Ba3Sr4(BO3)3F5 (P63mc) by r²SCAN -> band gap pressure coefficient 24.7 meV/GPa, calculated change in band gap per unit volumetric strain -1.86 eV, calculated direct band gap deformation potential ∂E_g,dir/∂ln V -1.97 eV, bulk modulus 75.5 GPa
Ba₂ErCl₇ (P2₁/c) by r2SCAN+rVV10 (remark: 4f levels left out) -> band gap pressure coefficient -2.5 meV/GPa, calculated change in band gap per unit volumetric strain 0.09 eV, calculated direct band gap deformation potential ∂E_g,dir/∂ln V 0.02 eV, bulk modulus 36.6 GPa
NiSn₂F₆ (C2/c) by r2SCAN+U -> band gap pressure coefficient -81.2 meV/GPa, calculated change in band gap per unit volumetric strain 2.60 eV, calculated direct band gap deformation potential ∂E_g,dir/∂ln V 2.83 eV, relative change in magnetic moment per unit volumetric strain, (dM/M)/(dV/V) 0.00, bulk modulus 32.1 GPa
HgBeSe₂ (P-4m2) by r²SCAN -> band gap pressure coefficient 37.3 meV/GPa, calculated change in band gap per unit volumetric strain -2.33 eV, calculated direct band gap deformation potential ∂E_g,dir/∂ln V -2.33 eV, bulk modulus 62.6 GPa